Task: estimate the PBEsol ΔSCF on r2SCAN+rVV10 geometries result for a surface O atom (bonded to H and Si, and to Hf of the adsorbate; level with the adsorbate-free surface's top heavy atom) beside the adsorbed product of the step O-Hf(NEtMe)3* + H2 → O-HfH(NEtMe)2* + HNEtMe (earlier: Hf(NEtMe)4 binds at O-H and loses NEtMe as HNEtMe) on (101) face of alpha-cristobalite SiO2 carrying 4.9 hydroxyls per square nanometre as single silanols (adsorption density 0.61 nm⁻²) (remark: its lab check passed, but had no case like this; the product may have lower forms).
Answer: E_B(O 1s) (adsorbate-free surface E_vac = 0, calibrated to one experimental line) 538.85 eV and O 1s core-level shift with respect to the substrate line 0.90 eV